Compound  Case  Functional  Remark  Result
gas-phase reaction HCl + SiH(OSiH3)3 → H2 + SiCl(OSiH3)3  second reactant: a molecular model of a hydride; surface modeled: silica  ωB97X-D3(BJ)  -  H-H distance (new bond in the first product) 0.76 Å; H-H Mayer bond order (new bond in the first product) 1.00; length of the newly formed Si–Cl bond in the second product 2.06 angstrom; second-product Mayer bond order for the newly created Si–Cl bond 1.12; Hirshfeld partial charge on Si at the reaction center of the second product 0.57 e
an isolated pair of neutral Sr and Y atoms  lowest electronic state found, head-on collision, by centre-of-mass energy  scalar-relativistic LDA  not checked against measurements  closest-approach distance at 1000 eV 0.639 angstrom; closest-approach distance at 3000 eV 0.4585 angstrom
amorphous oxide with a metal composition of In:Ga:Zn = 2:1:2  O atom (bonded to 3 In; 3.25 Å from the defect) at an O vacancy (charge 0; the missing O was bonded to 2 In, 1 Ga and 1 Zn; nearest metals Zn at 1.5 Å, In at 1.9 Å, Ga at 2.5 Å, In at 2.6 Å and Zn at 3.1 Å)  HSE06 on r2SCAN geometries  such values missed their lab check; a learned potential made the glass  C_Q(¹⁷O) 5.44 MHz
the reaction Ti(CH3)* → Ti(CH2)* + H* on N/Ti-terminated TiN(100)  -  harmonic transition-state theory on rev-vdW-DF2  this method missed its lab check on barriers; the program warned about an electronic state; the barrier may be too low, as DFT didn't follow the whole path  decadic logarithm of the forward rate coefficient in s⁻¹ at 200 °C 5.7; decadic logarithm of the forward rate coefficient in s⁻¹ at 300 °C 7.1; decadic logarithm of the forward rate coefficient in s⁻¹ at 400 °C 8.1; log10 of the backward rate constant in site⁻¹ s⁻¹ at 300 °C and unit coverages 13.1
ZrF$_4$(100) in the β phase  ligand transfer F* + Al(CH3)3 → CH3* + AlF(CH3)2, which hands CH3 to a top Zr atom (originally bonded to 6 F), A = 1.54 nm² per surface cell  RPBE//r2SCAN+rVV10  r2SCAN+rVV10 missed its lab check on barriers; a higher saddle may lie on the way; a lower path may exist  energy barrier from the adsorbed state 0.22 eV; transition-state energy relative to the separated reactants 0.15 eV; reverse activation barrier relative to the adsorbed products 0.37 eV; largest cumulative energy rise from any state to a later one on the reaction and desorption pathway 0.67 eV
a shorted capacitor of polar (Pca21) Hf0.5Zr0.5O2 (001) between Mo(110) electrodes  8 cation planes thick, ordered alloy, bcc Mo strained to fit the film, abrupt single-domain model, polarization counted from cubic fluorite, with 1 O added for each outermost cation at its top interface, polarized away from the top interface  RPBE on r2SCAN+rVV10 geometries  the same calculation in HSE06 missed its lab check  conduction-band offset from the electrode Fermi level (P away from the interface) 1.71 eV; electron Schottky barrier height with polarization pointing toward the interface 1.22 eV; Φ$_p$ (P pointing away from the interface) 2.43 eV; hole injection barrier at the electrode to which the polarization points 2.92 eV
CHCHCHC(CH)CHC on O-precovered Ru(0001) (3.9 O/nm²)  lateral cell area: 1.02 nm²  optB88-vdW//rev-vdW-DF2  the same calculation in rev-vdW-DF2 missed its lab check on clean surfaces; the layer rearranges into a higher form than its reference, and a lower one may exist  formation energy w.r.t. CH$_4$(g) + H$_2$(g) 7.14 eV; adsorption energy relative to that on the clean surface (positive = destabilized) 0.93 eV
hcp Ru(0001) / 4 atomic planes of Mo2N (fcc metal with ordered N in half of its octahedral holes)(001) / hcp Ru(0001) junction  stack listed bottom to top, 17:6:17 surface unit cells, maximum strain 2.3%, twist between close-packed rows of successive crystals 4° then 4°  LAK + Landauer transport  the same calculation in r2SCAN missed its lab check on sharp joins of pure metals; an idealized interface  AR 2.18 fΩ m²; average reflection probability R 78.7 %; Landauer conductance per unit area 0.3616 ×10¹⁵ S/m²